First-principles data

[r²SCAN with HSE06 band edges] InN (F-43m), In on N's site (remark: further charges may be stable): E(0/+) - E_VBM = 0.46 eV, donor ionization energy (0/+) = 0.01 eV
[r²SCAN with HSE06 band edges] Zn₂GeSiN₄ (P2₁), Li(Zn), site 2a at 0.08 0 0.37 (remark: further charges may be stable): acceptor ionization energy (−/0) = 0.74 eV, E_CBM - E(−/0) = 3.42 eV
[hybrid DFT (HSE06)] 4H-SiC, P(Si)-O(C): E(2+/3+) - E_VBM = 0.24 eV, E_CBM - E(2+/3+) = 2.90 eV, E(+/2+) - E_VBM = 0.94 eV, E_CBM - E(+/2+) = 2.21 eV
[r²SCAN with HSE06 band edges] gamma-Ge3N4 (Fd-3m), Cr on Ge's site, site 8a at 0.12 0.12 0.12 (remark: further charges may be stable): E(0/2+) - E_VBM = 1.22 eV, E_CBM - E(0/2+) = 2.22 eV, acceptor ionization energy (−/0) = 2.67 eV, E_CBM - E(−/0) = 0.77 eV, E(2−/−) - E_VBM = 3.42 eV, E_CBM - E(2−/−) = 0.02 eV
[r²SCAN+rVV10 with HSE06 band edges] Ba2In5P5 (Pnma), S on P's site, site 4c at 0.38 0.25 0.51: E(0/+) - E_VBM = 0.84 eV, donor ionization energy (0/+) = 0.02 eV
[DFT (r2SCAN)] zinc-blende GaP (F-43m), N on P's site next to a vacancy of Ga (remark: N_P–v_Ga can rearrange into a lower defect): acceptor ionization energy (−/0) = 0.10 eV, E(2−/−) - E_VBM = 0.58 eV, E(3−/2−) - E_VBM = 0.85 eV
[r²SCAN with HSE06 band edges] barium zirconium oxide (BaZrO₃) (I4/mcm), V(O), site 4a at 0 0 0.25 (remark: further charges may be stable): E(+/2+) - E_VBM = 3.40 eV, E_CBM - E(+/2+) = 1.30 eV, E(0/+) - E_VBM = 4.25 eV, donor ionization energy (0/+) = 0.45 eV
[DD-RSH-CAM] InGeTe₃ (P3̄1m), Br(Te) (remark: further charges may be stable): E(−/+) - E_VBM = 1.03 eV, E_CBM - E(−/+) = 0.09 eV